DFT results

GGA-PBEsol predicts that Ni2MoSi3 (R3m) has a c33 of 284.3 GPa, a c44 of 90.56 GPa, a ν_H of 0.318, a v_L (polycrystal) of 6.834 km s⁻¹, a speed of sound (shear waves, polycrystal) of 3.530 km s⁻¹ and an elastic Debye temperature θ_D of 493.9 K.
r²SCAN predicts that a neutral Sc vacancy (site 1 of 3) in Co3ZrSc2 (P-3m1) (36-atom cell, μ_i = μ_i(pure element)) has a formation energy E_f of 4.20 eV.
r²SCAN gives a neutral Y vacancy in Al2ScYN4 (P2/m) (periodic cell with 32 atoms) (remark: doubtful: the moment doesn't fit the electron count, so bands are partly filled on this k-mesh) a computed maximum gap around the Fermi energy of 1.110 eV and a computed energy of the lowest unoccupied state relative to the highest occupied state of 0.000 eV.
r²SCAN gives the (100) surface of Pt2CuGa (I4/mmm) (7.9 Å film) a D(E) averaged from about 0.2 eV below to about 0.2 eV above E_F of 0.388 states/eV per atom.